SnSb (tin antimonide) (F4̄3m); r2SCAN+rVV10, for the best-conducting or the mean polarisation (remark: above a zero of ε1 at 1.24 eV that is too damped to count); lowest plasmon energy for the most conductive or the average polarisation 12.90 eV
Sr₂Pd₂GeP (P6̄m2), wavelength: 633, thickness: 10; PBEsol, for the best-conducting or the mean polarisation; lowest plasmon energy for the most conductive or the average polarisation 3.30 eV
La4Zn3As8 (P-42m), wavelength: 633, thickness: 10; r2SCAN+rVV10, for the best-conducting or the mean polarisation; lowest plasmon energy for the most conductive or the average polarisation 14.83 eV
Ba₂Pd₄Sb₂Se (P3̄m1); r2SCAN, for the best-conducting or the mean polarisation (remark: above a zero of ε1 at 2.46 eV that is too damped to count); lowest plasmon energy for the most conductive or the average polarisation 11.09 eV
BaAl3Si (I4mm); r2SCAN, for the best-conducting or the mean polarisation (remark: above a zero of ε1 at 1.44 eV that is too damped to count); lowest plasmon energy for the most conductive or the average polarisation 12.42 eV
ullmannite-type PdSbS; r2SCAN, for the best-conducting or the mean polarisation (remark: above a zero of ε1 at 0.26 eV that is too damped to count); lowest plasmon energy for the most conductive or the average polarisation 18.68 eV
Li₇Zn₅Ge₃ (lithium zinc germanide) (Fmm2); r2SCAN, for the best-conducting or the mean polarisation (remark: above a zero of ε1 at 2.00 eV that is too damped to count); lowest plasmon energy for the most conductive or the average polarisation 13.58 eV
WTe (tungsten telluride) (P6₃/m); r2SCAN+rVV10, for the best-conducting or the mean polarisation; lowest plasmon energy for the most conductive or the average polarisation 19.98 eV